Simulation summary

r2SCAN shifted to the HSE06 gap run on Na2Np2HfS6 (C2/m, no. 12) finished: refractive index at 589 nm (perpendicular to the ab plane) = 2.33, refractive index at 589 nm (along a) = 2.84, refractive index at 589 nm (along b) = 2.98
r2SCAN+U shifted to the HSE06 gap run on CrUMoO6 (P-31c) finished: refractive index at 589 nm (across c) = 2.99, refractive index at 589 nm (along c) = 2.73
r2SCAN+rVV10 shifted to the HSE06 gap run on hafnium(IV) selenide (HfSe2) (R-3m, no. 166) finished: refractive index at 589 nm (across c) = 4.09, refractive index at 589 nm (along c) = 2.97 [expt.: HfSe2 (P-3m1): refractive index = 2.84, refractive index = 2.84 (at 589 nm, only one index listed)]
r2SCAN+U shifted to the HSE06 gap run on Ca2CrTa2O8 (P-1, no. 2) finished: refractive index at 589 nm (at 31° from c) = 2.01, refractive index at 589 nm (at 34° from b) = 2.03, refractive index at 589 nm (at 39° from a) = 2.10
r2SCAN shifted to the HSE06 gap run on Cd2Ge2AsP3 (C2, no. 5) finished: refractive index at 589 nm (at 4° from c) = 3.95, refractive index at 589 nm (along b) = 3.96, refractive index at 589 nm (nearly perpendicular to the bc plane) = 4.02
r2SCAN+U shifted to the HSE06 gap run on Li2CrVO4 (P2/m, no. 10) finished: refractive index at 589 nm (nearly perpendicular to the ab plane) = 1.95, refractive index at 589 nm (at 6° from a) = 2.13, refractive index at 589 nm (along b) = 2.35
r2SCAN+rVV10 shifted to the HSE06 gap run on CsCdNpTe3 (Cmcm) finished: refractive index at 589 nm (along a) = 3.11, refractive index at 589 nm (along b) = 2.58, refractive index at 589 nm (along c) = 2.90
r2SCAN shifted to the HSE06 gap run on Rb3VO3S (P2_1/m, no. 11) finished: refractive index at 589 nm (along b) = 1.82, refractive index at 589 nm (at 49° from c) = 1.83, refractive index at 589 nm (at 37° from a) = 1.92
r2SCAN+U shifted to the HSE06 gap run on CaCoP2O7 (P2_1/c, no. 14) finished: refractive index at 589 nm (perpendicular to the ab plane) = 1.67, refractive index at 589 nm (along b) = 1.67, refractive index at 589 nm (along a) = 1.68
r2SCAN shifted to the HSE06 gap run on Ca4PNSe (Cmcm) finished: refractive index at 589 nm (along a) = 2.78, refractive index at 589 nm (along b) = 2.63, refractive index at 589 nm (along c) = 2.77
r2SCAN shifted to the HSE06 gap run on CaTaO2N (I4/mcm) finished: refractive index at 589 nm (across c) = 2.41, refractive index at 589 nm (along c) = 3.21
r2SCAN shifted to the HSE06 gap run on Ba2ScHO3 (I4mm, no. 107) finished: refractive index at 589 nm (across c) = 2.00, refractive index at 589 nm (along c) = 2.03
r2SCAN+rVV10 shifted to the HSE06 gap run on NaPbNpCl6 (P-31c, no. 163) finished: refractive index at 589 nm (across c) = 1.83, refractive index at 589 nm (along c) = 1.76
r2SCAN+rVV10 shifted to the HSE06 gap run on C2HN3PbS (Pbca, no. 61) finished: refractive index at 589 nm (along a) = 2.18, refractive index at 589 nm (along b) = 2.25, refractive index at 589 nm (along c) = 2.35
r2SCAN+rVV10 shifted to the HSE06 gap run on C14H12CdN4OS2 (C2/c, no. 15) finished: refractive index at 589 nm (at 17° from c) = 1.74, refractive index at 589 nm (along b) = 1.91, refractive index at 589 nm (at 20° from a) = 2.06
r2SCAN+rVV10 shifted to the HSE06 gap run on Tl3SeBr (C2/m, no. 12) finished: refractive index at 589 nm (at 27° from a) = 3.43, refractive index at 589 nm (at 13° from c) = 3.55, refractive index at 589 nm (along b) = 3.69
r2SCAN shifted to the HSE06 gap run on BaBeUN3 (P21/m) finished: refractive index at 589 nm (at 31° from c) = 2.40, refractive index at 589 nm (at 51° from a) = 2.62, refractive index at 589 nm (at 20° from b) = 2.64
r2SCAN+rVV10 shifted to the HSE06 gap run on NaSnSbTe3 (P3m1, no. 156) finished: refractive index at 589 nm (across c) = 5.85, refractive index at 589 nm (along c) = 5.70
r2SCAN shifted to the HSE06 gap run on CaCu4S3 (Cmcm, no. 63) finished: refractive index at 589 nm (along a) = 3.23, refractive index at 589 nm (along b) = 3.23, refractive index at 589 nm (along c) = 3.08
r2SCAN+rVV10 shifted to the HSE06 gap run on C12H26O2 (P2_1/c, no. 14) finished: refractive index at 589 nm (at 38° from a) = 1.59, refractive index at 589 nm (at 35° from c) = 1.60, refractive index at 589 nm (along b) = 1.61
r2SCAN+U shifted to the HSE06 gap run on MnIn2F6 (P-1, no. 2) finished: refractive index at 589 nm (at 23° from a) = 1.69, refractive index at 589 nm (at 45° from b) = 1.74, refractive index at 589 nm (at 26° from c) = 1.91
r2SCAN shifted to the HSE06 gap+SOC run on Bi2Ge2S5 (P-3m1, no. 164) finished: refractive index at 589 nm (across c) = 4.55, refractive index at 589 nm (along c) = 4.76
r2SCAN shifted to the HSE06 gap+SOC run on Pb3ZrF10 (Cmcm, no. 63) finished: refractive index at 589 nm (along a) = 1.83, refractive index at 589 nm (along b) = 1.82, refractive index at 589 nm (along c) = 1.84
r2SCAN shifted to the HSE06 gap run on rhombohedral BaTiO3 (R3m) finished: refractive index at 589 nm (across c) = 2.31, refractive index at 589 nm (along c) = 2.22 [expt.: BaTiO3 (P4mm): refractive index = 2.416 (single crystal, at 630 nm, in the basal plane, uniaxial polymorph); BaTiO3 (perovskite, ferroelectric, P4mm): refractive index = 2.36 (along c)]
r2SCAN+rVV10 shifted to the HSE06 gap run on Rb2Ga2As2O (C2/m, no. 12) finished: refractive index at 589 nm (at 14° from a) = 2.45, refractive index at 589 nm (at 17° from c) = 3.01, refractive index at 589 nm (along b) = 3.37
r2SCAN+rVV10 shifted to the HSE06 gap run on Rb3PbSn2Cl9 (P-3m1) finished: refractive index at 589 nm (across c) = 2.32, refractive index at 589 nm (along c) = 2.37
r2SCAN shifted to the HSE06 gap run on Sm2GeB2O8 (Pbcn, no. 60) finished: refractive index at 589 nm (along a) = 1.88, refractive index at 589 nm (along b) = 1.84, refractive index at 589 nm (along c) = 1.84
r2SCAN+rVV10 shifted to the HSE06 gap run on PdNpCl6 (C2/m, no. 12) finished: refractive index at 589 nm (along b) = 2.06, refractive index at 589 nm (at 14° from a) = 2.17, refractive index at 589 nm (at 19° from c) = 2.21
r2SCAN+U shifted to the HSE06 gap run on chromium antimonate (CrSbO4) (P2_1/c, no. 14) finished: refractive index at 589 nm (at 32° from a) = 2.05, refractive index at 589 nm (along b) = 2.05, refractive index at 589 nm (at 55° from c) = 2.20
r2SCAN+rVV10 shifted to the HSE06 gap run on Ra2ZnBi2 (Ibam, no. 72) finished: refractive index at 589 nm (along a) = 4.04, refractive index at 589 nm (along b) = 3.94, refractive index at 589 nm (along c) = 3.85
r2SCAN+rVV10 shifted to the HSE06 gap run on KAgSn2Cl6 (P1, no. 1) finished: refractive index at 589 nm (at 39° from a) = 2.01, refractive index at 589 nm (at 42° from c) = 2.06, refractive index at 589 nm (at 54° from a) = 2.10
r2SCAN shifted to the HSE06 gap run on K2Cu2NpS4 (C2/m, no. 12) finished: refractive index at 589 nm (nearly perpendicular to the ab plane) = 2.41, refractive index at 589 nm (along b) = 2.89, refractive index at 589 nm (at 5° from a) = 3.52